DFT results

[PBEsol+D3(BJ)] ZnAl2SnO6 (R3), neutral O vacancy (site 1 of 2), 40-atom cell, from the pure elements (remark: doubtful: it includes the strain energy of another functional's geometry): formation energy = 5.53 eV
[PBEsol] monoclinic SnGe4Se3Te2 (Cm), neutral missing Se atom (VSe) (site 1 of 3), vs. pure elements, 30 atoms/cell: formation energy = 2.21 eV
[r2SCAN] monoclinic GaAl7P7As (Cm), neutral H interstitial defect (H_i), vs. pure elements, 32 atoms/cell: formation energy = 1.97 eV
[LDA] hexagonal lithium potassium sulfate, neutral missing Li atom (VLi), vs. pure elements, 42 atoms/cell (remark: doubtful: it includes the strain energy of another functional's geometry): formation energy = 5.65 eV